Simulation summary

With PBEsol, we obtain for β-Ti₃Au (Pm-3n, cubic) a m_spin(Ti) of 0.00 μB. Calculations on B2 nitinol (Pm-3m, cubic) with MS2 yield a m_spin(Ti) of 0.00 μB and a m_spin(Ni) of 0.59 μB.